First-principles data

Formula & Symmetry & Case & Method & Remark & Result \\
\hline
monoclinic Ni$_{3}$Si$_{4}$ & C2/m, No. 12 & (001) slab, 13.5 Å thick film & MS-PBEl & - & D(E) averaged from about 0.2 eV below to about 0.2 eV above E$_{F}$ 0.304 states/eV per atom \\
tetragonal SrLa$_{4}$Ag$_{5}$ & P4/mmm, No. 123 & (110) slab, 8.0 Å thick film & AM05 & - & D(E) averaged from about 0.2 eV below to about 0.2 eV above E$_{F}$ 1.148 states/eV per atom \\
TiVMoPt & F-43m & (110) surface, 8.7 Å film & MS0 & - & D(E) averaged from about 0.2 eV below to about 0.2 eV above E$_{F}$ 0.868 states/eV per atom \\
tetragonal Sc$_{2}$IrPt & P4/mmm, No. 123 & (110) slab, 4.5 Å thick film & WC & doubtful & D(E) averaged from about 0.2 eV below to about 0.2 eV above E$_{F}$ 0.655 states/eV per atom \\
monoclinic Ti$_{2}$W$_{2}$C$_{3}$ & C2/m, No. 12 & - & HISS & - & D(E) averaged from about 0.2 eV below to about 0.2 eV above E$_{F}$ 0.261 states/eV per atom \\
tetragonal Ta$_{4}$Ru & I4/m, No. 87 & (100) slab, 3.6 Å thick film & HSE06 & - & D(E) averaged from about 0.2 eV below to about 0.2 eV above E$_{F}$ 0.604 states/eV per atom \\
trigonal HfNbCN & P3m1, No. 156 & - & HSE06 & - & D(E) averaged from about 0.2 eV below to about 0.2 eV above E$_{F}$ 0.216 states/eV per atom \\
Hf3ZrFe4 & P4/mmm & - & PBEsol & doubtful & D(E) averaged from about 0.2 eV below to about 0.2 eV above E$_{F}$ 0.459 states/eV per atom \\
tetragonal Zr$_{2}$Sb & I4/mmm, No. 139 & (100) slab, 8.2 Å thick film & HSE06 & - & D(E) averaged from about 0.2 eV below to about 0.2 eV above E$_{F}$ 0.849 states/eV per atom \\
TaVGe & P4/nmm & (100) surface, 3.6 Å film & r²SCAN & - & D(E) averaged from about 0.2 eV below to about 0.2 eV above E$_{F}$ 0.933 states/eV per atom \\
rhombohedral Ti$_{8}$Ta$_{6}$Al & R-3, No. 148 & (10-11) slab, 11.8 Å thick film & r2SCAN+SOC & - & D(E) averaged from about 0.2 eV below to about 0.2 eV above E$_{F}$ 1.125 states/eV per atom \\
AuSnBi & F-43m & (110) surface, 9.7 Å film & PBEsol & doubtful & D(E) averaged from about 0.2 eV below to about 0.2 eV above E$_{F}$ 0.560 states/eV per atom \\
tetragonal Ti$_{2}$Pt & I4/mmm, No. 139 & (100) slab, 6.3 Å thick film & rev-vdW-DF2 & - & D(E) averaged from about 0.2 eV below to about 0.2 eV above E$_{F}$ 1.140 states/eV per atom \\
orthorhombic Ta$_{5}$Pt & Cmmm, No. 65 & - & PBEsol & - & D(E) averaged from about 0.2 eV below to about 0.2 eV above E$_{F}$ 0.767 states/eV per atom; G$_{H}$ 76.29 GPa; VRH Young's modulus 206.0 GPa; ν$_{H}$ 0.350; aggregate compressional wave velocity V$_{P}$ 4.311 km/s; transverse sound velocity v$_{t}$ of the polycrystalline aggregate 2.070 km/s \\
monoclinic Fe$_{5}$Ga & C2/m, No. 12 & (010) slab, 8.0 Å thick film & LDA & - & D(E) averaged from about 0.2 eV below to about 0.2 eV above E$_{F}$ 0.988 states/eV per atom; spin polarisation near the Fermi level -29.16 %; highest spin moment of any atom 2.477 Bohr magnetons \\
orthorhombic Nb$_{3}$WMo$_{2}$ & Imma, No. 74 & (001) slab, 13.6 Å thick film & HSE06 & - & D(E) averaged from about 0.2 eV below to about 0.2 eV above E$_{F}$ 0.715 states/eV per atom \\
trigonal Ta$_{2}$W$_{3}$Mo$_{4}$ & P-3m1, No. 164 & (11-20) slab, 6.7 Å thick film & r²SCAN & - & D(E) averaged from about 0.2 eV below to about 0.2 eV above E$_{F}$ 0.882 states/eV per atom \\
hexagonal LaNiGa & P6$_{3}$/mmc, No. 194 & (11-20) slab, 4.3 Å thick film & HSEsol & - & D(E) averaged from about 0.2 eV below to about 0.2 eV above E$_{F}$ 0.701 states/eV per atom \\
tetragonal Ta$_{2}$AuAl & P4mm, No. 99 & - & WC & - & D(E) averaged from about 0.2 eV below to about 0.2 eV above E$_{F}$ 0.564 states/eV per atom; mean carrier speed at the Fermi energy 3.742 10⁵ m/s \\
triclinic V$_{2}$Mo$_{13}$ & P-1, No. 2 & (100) slab, 10.2 Å thick film & PBEsol & - & D(E) averaged from about 0.2 eV below to about 0.2 eV above E$_{F}$ 0.747 states/eV per atom \\
rhombohedral Fe$_{3}$Ga$_{2}$ & R-3m, No. 166 & (10-11) slab, 10.1 Å thick film & HSE12 & - & D(E) averaged from about 0.2 eV below to about 0.2 eV above E$_{F}$ 0.213 states/eV per atom; spin polarisation near the Fermi level -2.10 %; highest spin moment of any atom 3.272 Bohr magnetons \\
Ba2AuSe & Pmmn & - & HSE06 & - & D(E) averaged from about 0.2 eV below to about 0.2 eV above E$_{F}$ 0.421 states/eV per atom \\
tetragonal CeC$_{2}$ & - & - & r2SCAN+D4 & doubtful: the average over energy may be far from the value at the Fermi level itself, and can even change the other way & D(E) averaged from about 0.2 eV below to about 0.2 eV above E$_{F}$ 1.352 states/eV per atom \\
rhombohedral Sc$_{4}$PtCu$_{2}$Al & R-3m, No. 166 & (11-20) slab, 4.6 Å thick film & r²SCAN & - & D(E) averaged from about 0.2 eV below to about 0.2 eV above E$_{F}$ 0.989 states/eV per atom \\
monoclinic ZrVTe$_{4}$ & P2/m, No. 10 & nanosheet, number of layers: 2 & LDA & doubtful & D(E) averaged from about 0.2 eV below to about 0.2 eV above E$_{F}$ 0.638 states/eV per atom; spin polarisation near the Fermi level 64.54 % \\
trigonal ZnIr$_{2}$Sn$_{2}$ & P-3m1, No. 164 & (10-10) slab, 11.3 Å thick film & PBEsol & - & D(E) averaged from about 0.2 eV below to about 0.2 eV above E$_{F}$ 0.466 states/eV per atom \\
tetragonal Ag$_{4}$Zn$_{5}$Al & P4/mmm, No. 123 & (110) slab, 7.9 Å thick film & AM05 & - & D(E) averaged from about 0.2 eV below to about 0.2 eV above E$_{F}$ 0.317 states/eV per atom \\
tetragonal Ta$_{4}$AlSi & I422, No. 97 & - & WC & - & D(E) averaged from about 0.2 eV below to about 0.2 eV above E$_{F}$ 0.626 states/eV per atom \\
Sc2SbSe & P-6m2 & (11-20) surface, 5.9 Å film & r2SCAN+SOC & - & D(E) averaged from about 0.2 eV below to about 0.2 eV above E$_{F}$ 0.516 states/eV per atom \\
tetragonal Ta$_{2}$MoPd & P4/mmm, No. 123 & - & r2SCAN-L & - & D(E) averaged from about 0.2 eV below to about 0.2 eV above E$_{F}$ 0.839 states/eV per atom; mean carrier speed at the Fermi energy 4.137 10⁵ m/s \\
Sr2Ag & Pnma & (100) surface, 8.8 Å film & PBEsol & - & D(E) averaged from about 0.2 eV below to about 0.2 eV above E$_{F}$ 0.781 states/eV per atom \\
monoclinic PtPd$_{2}$Au & C2/m, No. 12 & - & r²SCAN & - & D(E) averaged from about 0.2 eV below to about 0.2 eV above E$_{F}$ 1.363 states/eV per atom; mean carrier speed at the Fermi energy 3.065 10⁵ m/s \\